Computed values

r²SCAN gives AlCr2O6V (space group R3) a magnetic moment per atom of 0.00 μB per atom. r²SCAN predicts that Al2InO6Sc (space group Pna2_1) has a magnetic moment per atom of 0.00 μB per atom. r2SCAN+rVV10 gives Hg5SeTe4 (space group R3m) a bulk modulus B of 45 GPa. r²SCAN predicts that oxygen at an interstitial site in SiTi2 (space group P6_3/mmc) has an interstitial oxygen binding energy of 2.88 eV, a volume occupied by a single inserted O atom of 8.7 Å³ and an O-induced change in net cell magnetic moment (one atom added) of 0.00 μ_B. r²SCAN predicts that a Hg2InLiS4(100) slab (space group I-4) has a surface energy σ of 0.59 J m-2. r²SCAN gives an In2MgRh(041) slab (space group Cmcm) a surface energy σ of 0.91 J m-2. r²SCAN gives OSc4Sn (space group C2/c) a bulk modulus B of 81 GPa. HSE06+D3 gives Mo12PtS24 (space group P3m1) an E_form of -0.90 eV per atom. r²SCAN gives AlC3LiSi2 (space group P6_3/mmc) a density ρ of 2.85 g cm⁻³ and an E_coh per atom of 5.45 eV per atom. r2SCAN+rVV10 gives a neutral tellurium monovacancy in InLaTe2 (space group R-3m) (at the Te-rich extreme) a formation enthalpy of 3.92 eV. r²SCAN gives MgN2W (space group P3_1) a G-modulus of 170 GPa and a Young's modulus (Y) of 412 GPa. r2SCAN+rVV10 predicts that GaPRu2 (space group P2_1) has an E_form of -0.47 eV per atom.